Q: What does r2SCAN give for W10Ge10Si9 (Amm2)?
A: The density is 10.73 g cm⁻³, the E_hull (compound itself excluded from the hull) is 55 meV per atom, the cohesive energy of the solid is 5.63 eV per atom and the density of states at the Fermi level is 0.14 per eV per atom.

Q: What does PBEsol give for MgAs2O6 (P-31m)?
A: The density is 4.95 g cm⁻³ and the E_hull (compound itself excluded from the hull) is -78 meV per atom.

Task: estimate the r2SCAN+rVV10 result for KY(C2O4)2·4H2O (I41/a).
Answer: density 2.20 g cm⁻³, E_hull (compound itself excluded from the hull) 35 meV per atom and cohesive energy of the solid 4.95 eV per atom

Q: What does r2SCAN give for Cu2ZnAlSi3AsP8 (P-4)?
A: The density is 3.49 g cm⁻³ and the cohesive energy of the solid is 3.85 eV per atom.

When PbO (P4/nmm) is measured, the density is 9.14 g/cm³ (litharge, tetragonal, specific gravity) and the cohesive energy is 3.4214 eV per atom (red, 0 K).
Task: estimate the r2SCAN result for PbO (P4/nmm).
Answer: density 8.73 g cm⁻³, E_hull (compound itself excluded from the hull) -198 meV per atom and cohesive energy of the solid 4.05 eV per atom

Q: What does r2SCAN give for MnCoPtSn (F-43m)?
A: The density is 11.58 g cm⁻³, the E_hull (compound itself excluded from the hull) is 45 meV per atom, the cohesive energy of the solid is 4.59 eV per atom and the density of states at the Fermi level is 0.16 per eV per atom.

Q: What does r2SCAN give for Li2MgNi3O8 (R-3m)?
A: The density is 4.32 g cm⁻³, the E_hull (compound itself excluded from the hull) is 34 meV per atom and the cohesive energy of the solid is 4.52 eV per atom.

Q: What does r2SCAN+rVV10 give for Cs7K2Ag3As2I6 (R-3m)?
A: The density is 4.55 g cm⁻³, the E_hull (compound itself excluded from the hull) is 80 meV per atom and the cohesive energy of the solid is 2.75 eV per atom.